Q: What does HSE06 on r2SCAN geometries give for an In atom (bonded to 6 O; 3.49 Å from the defect) at an O vacancy holding one H (charge +1; as H on metal; the missing O was bonded to 1 In, 1 Ga and 2 Zn; nearest metals Ga at 1.9 Å, In at 2.3 Å, Zn at 2.6 Å, Zn at 3.1 Å and In at 3.6 Å) in amorphous form of InGaZnO4 (remark: such values missed their lab check, which had only other elements; a learned potential made the glass; includes a lasting rearrangement of the glass)?
A: The quadrupole coupling C_Q of ¹¹⁵In is -185 MHz.